Calculated properties

According to PBEsol, PtAuAg10 (Cm) (+1.6% uniaxial strain along [010], other dimensions held) has a density of states within about 0.4 eV of the Fermi level of 0.297 states/eV per atom, an energy relative to the unstrained cell of 2.737 meV/atom and a uniaxial stress, positive in tension of 3.157 GPa.
At the HSE06 level, orthorhombic BaSr4Mg (Amm2) shows a formation energy of 0.06 eV per atom.
At the HSE06 level, trigonal In3AlP3As (P3m1) (-1.5% equibiaxial strain in (0001)) shows a mean electron effective mass of 0.11 electron masses.
At the MGGAC level, NaCrS2 (P-3m1) (on the lattice of NaCrSe2) shows a net magnetic moment of 0.75 μB per atom.
According to r2SCAN, rhombohedral Sn4SO7 (R3) has a hole mass (harmonic mean over directions) of 2.331 m_e.
At the rev-vdW-DF2 level, monoclinic CoGeO2 (Cm) (remark: not the ground state) shows a formation energy of -1.09 eV per atom.
At the WC level, orthorhombic BaSnZr2O6 (Amm2) shows a volume of 14.6 Å³ per atom.
According to PBEsol, YScTl2S4 (P2/m) has a bulk modulus of 54 GPa.